Simulation summary

Calculations on triclinic Ba2YMoO6 (P-1) with r2SCAN+U yield a shortest Mo–O distance of 1.91 angstrom, a shortest Y–O distance of 2.23 angstrom and a shortest Ba–O distance of 2.84 angstrom.

With r²SCAN, we obtain for CsCl-type RhAl(111) (top layer half a plane of Rh, then Al) a directionally averaged tensile surface stress of 2.3 N/m.

Calculations on Li incorporated on the Mg sublattice (Li_Mg) in sodalite-type Mg4P6N12S with r2SCAN with HSE06 band edges (remark: further charges may be stable) yield a spectral width of the emission at T = 300 K (e⁻ capture, initial q = 0) of 0.60 eV.

Calculations on H at an interstitial site (H_i) in monoclinic Mg2HgSe3 (Cc) with DD-RSH-CAM yield a transition level (+/−) above Ev of 2.30 eV and a transition level (+/−) below Ec of 0.53 eV.